DFT results

RPBE ΔSCF on r2SCAN+rVV10 geometries gives a surface W atom (bonded to 10 W, and to O and C of the adsorbate; 0.1 Å above the adsorbate-free surface's top heavy atom; one of 2 alike) beside intact adsorbed tricarbonyl(1,3-cyclohexadiene)ruthenium on clean (110) surface of tungsten (surface concentration Γ = 0.88 nm⁻²) (remark: its lab check passed, but had no case like this; partly dissociated, with a bond stretched by over 18%) a W 4f7/2 core-level binding energy relative to E_F (calibrated against one experimental peak) of 31.57 eV and a W 4f7/2 CLS relative to the substrate component of 0.18 eV. HSE06 ΔSCF on r2SCAN+rVV10 geometries predicts that a W atom (in F4W; bonded to 4 F, and to 2 O of the surface) of the adsorbed product of the step WF5* → WF4* + F* (earlier: WF6 dissociates at its bond to F) on clean (-111) face of ZrO₂ in the monoclinic phase (surface concentration Γ = 0.75 nm⁻²) (remark: its lab check passed, but had no case like this; its calibration, in a metal, may not carry over; the product may have lower forms; less sure, as electrons probably drifted into a level that the hole pulls down; less sure for a transition metal in a compound) has a W 4f7/2 core ionization energy (relative to the vacuum level of the surface with no adsorbate, calibrated using one experimental peak) of 42.02 eV. RPBE ΔSCF on r2SCAN+rVV10 geometries predicts that a W atom (in Cl3W; bonded to 3 Cl, and to 4 Rh of the surface) of the adsorbed product of the step WCl4* → WCl3* + Cl* (earlier: WCl5 dissociates at its bond to Cl) on clean (111) surface of rhodium (surface concentration Γ = 1.01 nm⁻²) (remark: its lab check passed, but had no case like this; its calibration, in a metal, may not carry over; the product may have lower forms; less sure for a transition metal in a compound) has a W 4f7/2 core-level binding energy relative to E_F (calibrated against one experimental peak) of 32.32 eV. PBEsol ΔSCF on r2SCAN+rVV10 geometries predicts that a W atom (bonded to 5 Cl, and to N and 2 Ta of the surface) of intact adsorbed WCl5 on clean, distorted cubic TaN(100) surface (surface concentration Γ = 0.65 nm⁻²) (remark: its lab check passed, but had no case like this; the thin slab distorts; the surface is metastable, as it has a lower form; the slab is probably too thin, so it may be 0.4 eV off; its calibration, in a metal, may not carry over; less sure for a transition metal in a compound) has a W 4f7/2 core-level binding energy relative to E_F (calibrated against one experimental peak) of 31.98 eV.